DFT results

We ran GGA-PBEsol on Cu2 Ga2 Mg1 Y1 in P3̄m1, trigonal and found that its formation energy per atom is -0.4 eV atom⁻¹.
We ran GGA-PBEsol on Cl4 I2 Na2 Te1 in I4/m, tetragonal and found that its formation energy per atom is -1.1 eV atom⁻¹.
We ran GGA-PBEsol on Cd1 Ga2 Ti1 in P4/mmm, tetragonal and found that its formation energy per atom is -0.3 eV atom⁻¹.
We ran r2SCAN meta-GGA on Cd1 Mg1 Pd2 in Fm3̄m, cubic and found that its formation energy per atom is -0.6 eV atom⁻¹.
We ran r2SCAN meta-GGA on Co2 Ti3 Zn1 in P4/mmm, tetragonal and found that its formation energy per atom is -0.2 eV atom⁻¹.
We ran PET-OMat-S (machine-learned potential) on AuMg5 in P-62m and found that its formation energy per atom is -0.2 eV atom⁻¹.
We ran RPA@r2SCAN on Ca2 Mg1 O3 in P3̄m1, trigonal and found that its formation energy per atom is -3.1 eV atom⁻¹.
When Mg4SeTe3 in R3m is calculated with GGA-PBEsol, the formation energy per atom is -0.9 eV atom⁻¹.
When Ba1 Cs2 Mg2 S4 in C2/m, monoclinic is calculated with DFT-LDA, the formation energy per atom is -1.6 eV atom⁻¹.
When Hf3Zn in P4/mmm is calculated with LAK, the formation energy per atom is -0.1 eV atom⁻¹.
We ran vdW-DF-cx on K1 Si1 in P3m1, trigonal and found that its formation energy per atom is 0.0 eV atom⁻¹.
When In2 Ni1 Pd1 Ti2 Zn2 in P4̄m2, tetragonal is calculated with r2SCAN+rVV10, the formation energy per atom is -0.3 eV atom⁻¹.
We ran PET-MAD-S 1.6 (machine-learned potential) on Hg7Se2Te5 in R3m and found that its formation energy per atom is -0.2 eV atom⁻¹.
We ran HSE06 hybrid DFT on Ta2Ru in I4/mmm (remark: doubtful: it includes the strain energy of another functional's geometry) and found that its formation energy per atom is -0.4 eV atom⁻¹.
When SrHfNbVO8 in Cm is calculated with MS2 (remark: doubtful: it includes the strain energy of another functional's geometry), the formation energy per atom is -2.9 eV atom⁻¹.
We ran HSE06 hybrid DFT on Al1 Mg1 Y2 in P4/mmm, tetragonal and found that its formation energy per atom is -0.3 eV atom⁻¹.
We ran DFT-LDA on B1 Ga2 N1 P2 in Cm, monoclinic and found that its formation energy per atom is -0.4 eV atom⁻¹.
When O2 S1 Sb2 in P2₁/m, monoclinic is calculated with DFT-LDA, the formation energy per atom is -1.1 eV atom⁻¹.
When Bi2 Eu1 I1 O4 in P4/mmm, tetragonal is calculated with HSE06 hybrid DFT, the formation energy per atom is -1.7 eV atom⁻¹.
We ran optB88-vdW on Mg1 Se2 Sn1 in P6₃mc, hexagonal (remark: doubtful: it includes the strain energy of another functional's geometry) and found that its formation energy per atom is -0.8 eV atom⁻¹.
We ran RPA@r2SCAN on Al1 C1 O1 Y1 in P6₃mc, hexagonal and found that its formation energy per atom is -1.9 eV atom⁻¹.
We ran HSE06 hybrid DFT on Mo1 Ta7 in Cmmm, orthorhombic and found that its formation energy per atom is -0.1 eV atom⁻¹.
We ran MS2 on Ga1 Hf2 In1 in P4/mmm, tetragonal and found that its formation energy per atom is -0.4 eV atom⁻¹.
When Fe4 Nb1 Pd1 in F4̄3m, cubic is calculated with rev-vdW-DF2, the formation energy per atom is -0.2 eV atom⁻¹.
When C2 F4 Lu3 Sc1 in Cm, monoclinic is calculated with WC (remark: doubtful: it includes the strain energy of another functional's geometry), the formation energy per atom is -2.5 eV atom⁻¹.
When F6 Fr2 Hf1 in P3̄m1, trigonal is calculated with PET-MAD-S 1.6 (machine-learned potential), the formation energy per atom is -3.7 eV atom⁻¹.
When N5 Nb3 Ta1 Ti1 in P3m1, trigonal is calculated with PET-OMat-S (machine-learned potential), the formation energy per atom is -1.2 eV atom⁻¹.
When Ge3 Sn1 Te4 in P3m1, trigonal is calculated with vdW-DF3-opt2, the formation energy per atom is 0.0 eV atom⁻¹.
When OsP4 in C2221 is calculated with TPSS, the formation energy per atom is -0.3 eV atom⁻¹.
When MgAl2HfO6 in R3 is calculated with r2SCAN+D3(BJ)-ATM (remark: doubtful: it includes the strain energy of another functional's geometry), the formation energy per atom is -3.4 eV atom⁻¹.
We ran TM on Hf2 O8 Si1 Sn1 in Immm, orthorhombic and found that its formation energy per atom is -2.9 eV atom⁻¹.
We ran r2SCAN+D3(BJ) on LaBrI2 in P21/m and found that its formation energy per atom is -2.2 eV atom⁻¹.